Q: What does DFT-PBEsol give for the NiCu₂Zn₃ (110) surface (space group #123) (d_slab = 3.7 Å) (remark: doubtful)?
A: The D(E) averaged from about 0.2 eV below to about 0.2 eV above EF is 0.451 states/eV per atom.

Q: What does DFT-PBEsol give for the ZrCoSi (100) surface (space group #62) (d_slab = 6.4 Å)?
A: The D(E) averaged from about 0.2 eV below to about 0.2 eV above EF is 0.779 states/eV per atom.

Task: estimate the hybrid DFT (HSE06) result for the (110) surface of RuRhZnSn (space group F-43m) (6.5 Å film).
Answer: D(E) averaged from about 0.2 eV below to about 0.2 eV above EF 0.371 states/eV per atom

Task: estimate the DFT-PBEsol result for Ti₂CSb (space group #194).
Answer: D(E) averaged from about 0.2 eV below to about 0.2 eV above EF 0.666 states/eV per atom